First-principles data

Crystal & Space group & System & Theory & Remark & Result & expt. \\
\hline
tin & R$\bar{3}$ & - & SCAN & - & near-Fermi-level density of states (DOS, window half-width ≈ 0.2 eV) 0.225 states/eV per atom & - \\
PdFe intermetallic & R$\bar{3}$m & - & DFT-r2SCAN & - & near-Fermi-level density of states (DOS, window half-width ≈ 0.2 eV) 0.788 states/eV per atom; Fermi velocity averaged over the Fermi surface 4.152 10⁵ m/s; degree of spin polarisation around E$_{F}$ -67.79 %; maximum local spin moment 3.102 Bohr magnetons & PdFe (CuAu (L1_0) type, ordered, P4/mmm): ordered moment 2.9 μB (for Fe, extrapolated to 0 K, neutron diffraction and magnetization) \\
TaW3 & Pm-3n & - & DFT (LDA) & - & near-Fermi-level density of states (DOS, window half-width ≈ 0.2 eV) 0.670 states/eV per atom & - \\
Sn$_{3}$Bi$_{2}$ intermetallic & Pn$\bar{3}$m & +4.5% uniaxial strain along [111] & DFT-PBE & doubtful: the k-mesh, or the interpolation on it, may be too coarse & near-Fermi-level density of states (DOS, window half-width ≈ 0.2 eV) 0.381 states/eV per atom & - \\